Calculated properties

We ran PBEsol+DMFT on Fe1 Ni1 Pd1 V1 [P2/m] (with the lattice vectors of MnFePdNi) and found that its largest lasting magnetic moment of any d shell in the paramagnetic regime is 2.139 μB and its instantaneous d-shell moment (maximum over sites) is 2.529 μB.
We ran GGA-PBEsol on MnFePtNi [Pmmm] (at 4.5 GPa) and found that its a-axis length is 3.616 Å, its lattice constant b is 3.637 Å, its lattice parameter c is 3.673 Å, its volumetric mass density is 12.54 g cm⁻³, its ⟨d_NN⟩ is 2.564 Å and its distance from platinum to the closest atom in its first coordination shell is 2.564 Å.
We ran MS2 on rocksalt TlCl [Fm3̄m] (+2% (110) biaxial strain) and found that its calculated E_g^dir is 2.451 eV. Experiment gives unstrained TlCl (Pm-3m) a smallest direct gap of 3.42 eV.
We ran GGA-PBEsol on HgCoC4N4Se4 [I-4] (-0.8% biaxial strain in the (001) plane) (remark: doubtful: it relaxed to a cell whose proportions differ from the given one's by over 8%) and found that its total magnetic moment per atom is 0.21 μ_B/atom.
When C24F16N2 [P21/c] is calculated with r²SCAN+rVV10, the enthalpy of formation is -0.71 eV per atom.
When Ag1 In1 Pd2 Sc4 [R3̄m] (+1% (112̄0) biaxial strain) is calculated with GGA-PBEsol, the atomic volume is 19.1 Å³ per atom.
We ran DFT-LDA on CTe2 [Pbcn] and found that its wavenumber of the lowest-lying optical phonon at the Brillouin zone centre (negative if imaginary) is 10.88 1/cm.
We ran GFN1-xTB (tight binding) on Mo2 Se8 V1 W1 [Imm2] (remark: doubtful: it relaxed to a cell whose proportions differ from the given one's by over 8%) and found that its atomic volume is 18.6 Å³ per atom.
When Cr3 Mn2 Ru1 Ta2 [Pmmm] is calculated with PBEsol+SOC (remark: doubtful), the N(E) within ~0.2 eV of E_F is 0.696 states/eV per atom, the max. atomic spin moment m_s is 2.863 μB and the maximum absolute local orbital moment is 0.027 μB.
When 1T-Gd₂CCl₂ [P3̄m1] is calculated with r²SCAN+D3(BJ) (remark: doubtful), the harmonic average of the effective mass of holes over crystal directions is 1.076 m_0.
We ran GGA-PBEsol on Au9 Hf2 Mn1 [P4/mmm] (with the lattice vectors of Nb₂MnAu₉) and found that its ⟨d_NN⟩ is 2.863 Å and its average Hf-site bond length (12 nearest neighbors) is 2.907 Å.
When Nb2 W9 [C2/m] is calculated with PET-OMAD-S (machine-learned potential), the atomic volume is 16.0 Å³ per atom.
We ran HLE16 on B2 C8 Hg1 N8 [P3̄m1] and found that its electron effective mass is 1.67 m_0.
We ran GGA-PBEsol on a sheet of MoReS4 (+1.5% biaxial strain in its plane) and found that its calculated bandgap energy is 0.00 eV.
When C₆H₂B₂Cl₂O₄ [P1̄] (4 GPa) is calculated with HSE06+D3(BJ), the electron effective mass is 1.21 m_0.
We ran MACE-MPA-0 (machine-learned potential) on Sc2CoGa [P4/mmm] and found that its C44 is 59.35 GPa, its VRH Poisson's ratio is 0.273, its v_L (polycrystal) is 5.308 km/s, its S-wave velocity of the polycrystalline material is 2.969 km/s and its Debye temperature derived from elastic moduli is 382.6 K.